Computed values

BaLaGa3O7 (Cmm2) was studied in DFT (r2SCAN), where its Fröhlich coupling constant α for electrons equals 2.13, its binding energy of the electron polaron equals 115 meV, its electron effective mass including polaronic renormalisation equals 0.59 m_e and its effective LO phonon energy ħω_LO equals 53 meV.
Be2Ge2As3P (C2) was studied in DFT (r2SCAN) (remark: signs depend on the cell's orientation), where its d34 coefficient equals -1.4 pC/N and its d36 coefficient equals -1.1 pC/N.